First-principles data

Crystal  Method  Interfacial energy [J/m^2]
VRh3 on a Si (110) substrate  DFT (r2SCAN)  -1.19
W on an AlAs (001) substrate  DFT (r2SCAN)  2.15
Rh on c-BN(001)  DFT (r2SCAN)  4.23
LaSn3 on c-BN(110)  DFT (r2SCAN)  2.91
RhGe on 6H-SiC(0001)  DFT (r2SCAN)  1.30
ZrNi3 on a GaSb (110) substrate  DFT (r2SCAN)  0.74
Rh2Si on 4H-SiC(0001)  DFT (r2SCAN)  1.32
V2Ga5 on a GaAs (100) substrate  DFT (r2SCAN)  1.04